Q: What does r2SCAN meta-GGA give for Ga5P3Te2S (Pmm2)?
A: The nearest neighbours (Ga–S) is 2.25 Å, the nearest neighbours (Ga–P) is 2.34 Å and the nearest neighbours (Ga–Te) is 2.61 Å.

Q: What does r2SCAN meta-GGA give for MnPd4Pt (P2/m, #10)?
A: The nearest neighbours (Mn–Pd) is 2.72 Å and the nearest neighbours (Pd–Pt) is 2.73 Å.

Q: What does r2SCAN meta-GGA give for BaPt2Ge (Pnma, #62)?
A: The nearest neighbours (Pt–Ge) is 2.46 Å and the nearest neighbours (Ba–Pt) is 3.28 Å.

Q: What does r2SCAN meta-GGA give for TiIr4Zn2Ga (P4/mmm, #123)?
A: The nearest neighbours (Ir–Ga) is 2.61 Å, the nearest neighbours (Ir–Zn) is 2.61 Å and the nearest neighbours (Ti–Ir) is 2.63 Å.

Q: What does r2SCAN meta-GGA give for Ba2Ir3 (Cmce, #64)?
A: The nearest neighbours (Ir–Ir) is 2.59 Å and the nearest neighbours (Ba–Ir) is 3.24 Å.

Task: estimate the r2SCAN meta-GGA result for Hf2Si (P-62m, #189).
Answer: nearest neighbours (Hf–Si) 2.63 Å

Task: estimate the r2SCAN meta-GGA result for SrLaCuAlO5 (Pbcm, #57).
Answer: nearest neighbours (Al–O) 1.74 Å, nearest neighbours (Cu–O) 1.92 Å, nearest neighbours (La–O) 2.30 Å and nearest neighbours (Sr–O) 2.59 Å

Task: estimate the r2SCAN+rVV10 result for La3MgBi5 (P6_3/mcm, #193).
Answer: nearest neighbours (Mg–Bi) 3.07 Å, nearest neighbours (Bi–Bi) 3.27 Å and nearest neighbours (La–Bi) 3.31 Å

Task: estimate the r2SCAN meta-GGA result for BaMg4In2 (R-3m, #166).
Answer: nearest neighbours (Mg–In) 2.91 Å and nearest neighbours (Ba–In) 3.69 Å

Task: estimate the r2SCAN meta-GGA result for CuAuGa (I4mm, #107).
Answer: nearest neighbours (Au–Ga) 2.64 Å and nearest neighbours (Cu–Ga) 2.69 Å

Task: estimate the r2SCAN+rVV10 result for Sn5SbTe4 (I4/m, #87).
Answer: nearest neighbours (Sn–Sb) 3.05 Å and nearest neighbours (Sn–Te) 3.12 Å

Task: estimate the r2SCAN meta-GGA result for CaRu4Sb12 skutterudite.
Answer: nearest neighbours (Ru–Sb) 2.63 Å and nearest neighbours (Ca–Sb) 3.52 Å